Calculated properties

When MnGaGe in I4/mmm is calculated with r²SCAN, the magnitude of the Ga quadrupole coupling constant is 25.6 MHz, the highest pure quadrupole resonance frequency of gallium is 12.8 MHz, the germanium electric field gradient (Vzz) is -6.62 ×10²¹ V/m², the Ge quadrupolar asymmetry parameter ηQ is 0.00, the magnitude of the Ge quadrupole coupling constant is 31.4 MHz and the highest pure quadrupole resonance frequency of germanium is 5.23 MHz.
We ran r²SCAN on Ba1 Cu1 Si3 Sr1 in No. 69 and found that its L* (CIELAB colour) is 69, its CIE a* is -5, its CIE b* is -1 and its metric chroma C*ab is 5.
We ran HSE06 on Ge1 In2 Mg1 O6 in No. 146 and found that its calculated direct gap Eg^dir is 3.79 eV and its calculated band gap in the presence of spin-orbit coupling is 3.76 eV.
When Ba4SrSn5O15 in P4/mmm is calculated with r²SCAN, the G is 102 GPa, the Young modulus is 253 GPa, the Poisson ratio (ν) is 0.24, the mass density is 7.00 g/cm^3, the bulk modulus B is 160 GPa and the universal anisotropic index is 0.00.
When Mo1 O6 Zr2 in No. 2 is calculated with r²SCAN+U, the magnetization M is 0.2 μ_B/atom.
We ran r²SCAN+rVV10 on Br4 Cs2 I2 Te1 in No. 139 and found that its iodine electric field gradient (Vzz) is 59.0 ×10²¹ V/m², its I quadrupolar asymmetry parameter ηQ is 0.00, its magnitude of the I quadrupole coupling constant is 982 MHz, its highest pure quadrupole resonance frequency of iodine is 295 MHz, its bromine electric field gradient (Vzz) is 37.3 ×10²¹ V/m² and its Br quadrupolar asymmetry parameter ηQ is 0.05.
When Au4 Ga1 Sn5 in No. 71 is calculated with r²SCAN, the Im ε_inter at ħω = 3 eV is 9.4 and the Im ε_inter at ħω = 5 eV is 4.0.
When Ti2Pd8As in Immm is calculated with r²SCAN, the average interband ε₂ between 800 and 2500 nm is 30.
We ran r²SCAN on Zn11In in I41/amd and found that its formation enthalpy is 0.0 eV per atom.
When Cs1 S4 Tl1 Y2 in No. 187 is calculated with r²SCAN+rVV10, the average Bader volume of Cs is 34.4 Å^3, the average Bader volume of Tl is 29.8 Å^3, the average Bader volume of Y is 14.6 Å^3 and the average Bader volume of S is 30.9 Å^3.
We ran r²SCAN+rVV10 on AgAuBr2 in C2/m and found that its electron occupation of the 4d subshell per silver atom is 9.9, its occupied Ag 4d band centre relative to the VBM is -2.93 eV, its electron occupation of the 5d subshell per gold atom is 9.6, its occupied Au 5d band centre relative to the VBM is -3.21 eV, its electron occupation of the 4p subshell per bromine atom is 5.4 and its occupied Br 4p band centre relative to the VBM is -2.71 eV.
When Co4 Rh3 in No. 139 is calculated with r²SCAN, the ħω_p (intraband, unscreened) is 6.64 eV, the smallest principal Drude plasma energy ħω_p is 5.40 eV, the localised surface plasmon Q factor (−ε1/ε2) for 633 nm light is 0.58, the fraction of incident sunlight absorbed by an opaque specimen is 26 %, the visible light transmission (VLT) through a 10 nm film is 16 % and the hyperbolic window width is 0.00 eV.